ZrHfMo4N6 (space group P-3m1)
functional: DFT-PBEsol
enthalpy of formation: -0.88 eV atom⁻¹

Mg2PtPb (space group P6_3/mmc)
functional: DFT-PBEsol
enthalpy of formation: -0.39 eV atom⁻¹

Mo2S3Te (space group P3m1)
functional: DFT-PBE
remark: doubtful: it includes the strain energy of another functional's geometry
enthalpy of formation: -0.68 eV atom⁻¹

Ca2TiSnO6 (space group Amm2)
functional: DFT-PBE
enthalpy of formation: -2.61 eV atom⁻¹